Computed values

Mo2SeTe3 (P3m1), +0.5% uniaxial strain along [11-20] by DFT-LDA => computed smallest valence-to-conduction band gap at the same k-point 0.842 eV